Computed values

When Fr4 Hg1 P2 (#166) is calculated with PET-MAD-S 1.6 (machine-learned potential), the bulk modulus is 17 GPa. We ran PET-MAD-S 1.6+D3(BJ) (machine-learned potential) on C4H15B11Br6Pb (#2) and found that its bulk modulus is 11 GPa. When As1 Fe1 P1 (#10) is calculated with DFT (PBEsol), the bulk modulus is 178 GPa. We ran DFT (PBEsol) on Hg1 Se1 Sn1 (#156) and found that its bulk modulus is 30 GPa.